DFT results

When Pd substituting for Si in 4H-SiC (4H polytype, charge -2, spin 1, on the hexagonal site of Si, about C3v symmetry, nucleus: Si with 4 C at 1.80 to 1.90 Å, 3.08 Å from the atom with the most spin, mean of 3 alike) is calculated with PBEsol on HSE06 geometries (remark: the ground state is unsure), the site spin magnetisation (Voronoi-cell integration) is 0.011 electrons. When F on O's site next to Si on Hf's site in HfO2 (Pca21) (charge 0, spin 1/2, on the O site with 3 Hf at a mean 2.10 Å, about C1 symmetry, nucleus: Si with 3 O at 1.69 to 1.72 Å, part of the defect and with the most spin) is calculated with r2SCAN on HSE06 geometries (remark: this charge is never the stable one; the electron may be partly the host's own), the site spin magnetisation (Voronoi-cell integration) is 0.599 electrons.